DFT results

Calculations on B$_{5}$P$_{2}$AsSb$_{2}$ (R3m) with r2SCAN+SOC yield a theoretical minimum direct band gap of 1.291 eV.
With HSE06, we obtain for Ba$_{2}$AuAs (R3m) a theoretical minimum direct band gap of 1.223 eV.